[r2SCAN] zinc-blende InP (space group F-43m), antisite P on the In sublattice paired with Mg substituting for In, charge -1, C1 symmetry, local vibrational mode: the 12th highest of 14 found about its light atoms, in a phonon gap (remark: further local modes may be missing): angle between ⟨111⟩ and the displacement of the defect Mg atom = 17 degrees